DFT results

We ran DFT-PBEsol on Cs4AuI2Cl in No. 2 (remark: doubtful) and found that its mean electron mass is 0.66 m_e.
When U2Hf in No. 191 is calculated with MS1, the density of states within about 0.2 eV of the Fermi level is 1.695 states/eV per atom and the mean Fermi velocity is 2.214 10⁵ m/s.
We ran DFT-PBEsol on LiLuRhSb in No. 216 (remark: without LO-TO splitting) and found that its top optical phonon is 353 cm-1.
We ran rev-vdW-DF2 on B2S2O9 in C2 (at 3 GPa) and found that its mean electron mass is 0.68 m_e.
When MgAg2SiTe4 in I-42m (-0.5% uniaxial strain along [110]) is calculated with DFT-HSE06, the volume is 31.3 Å³/atom.
We ran DFT-PBEsol on Rh2Cu3 in No. 166 and found that its bulk modulus is 210 GPa.
We ran MACE-MPA-0 (machine-learned potential) on FePt2Ni in No. 123 and found that its volume is 13.8 Å³/atom.
We ran DFT-HSE06 on BaMnSb2 in No. 129 (in the unit cell of SrMnSb2) and found that its net moment is 0.00 μB/atom.